Simulation summary

At the HSE level, copper incorporated on the zirconium sublattice in monoclinic ZrO2 (space group No. 14) (charge +2, spin 3/2, about C1 symmetry, nucleus: Zr with 7 O at 2.04 to 2.36 Å, 2.36 Å from the atom with the most spin) (remark: hardly checked against measurements for such a metal; a lower, rearranged state exists; the ground state is unsure; the isotropic part lacks core polarization) shows an axial ⁹¹Zr hyperfine coupling b (A∥ = a + 2b) of -0.20 MHz.

According to r²SCAN on HSE06 geometries, lanthanum incorporated on the hafnium sublattice in ordered Hf0.5Zr0.5O2 (space group No. 7) (polar orthorhombic phase, Hf and Zr in alternate (001) planes, charge 0, spin 1/2, about C1 symmetry, nucleus: Zr with 7 O at 2.05 to 2.23 Å, 3.18 Å from the atom with the most spin) (remark: a lower, rearranged state exists; the defect's images may have set the spin's place; the isotropic part lacks core polarization; in a test radical the isotropic part was over 25% off the all-electron value) has an axial ⁹¹Zr hyperfine coupling b (A∥ = a + 2b) of -0.36 MHz.